Computed values

1. MgV2Rh3 in P4/mmm: r²SCAN C11 332 GPa, C12 72.5 GPa, C13 138 GPa, C33 226 GPa, C44 97.1 GPa, C66 64.4 GPa
2. Fe1 Li2 O4 Si1 in P2_1/c: r2SCAN+U C11 195 GPa, C12 62.0 GPa, C13 94.1 GPa, C22 124 GPa, C23 59.5 GPa, C33 169 GPa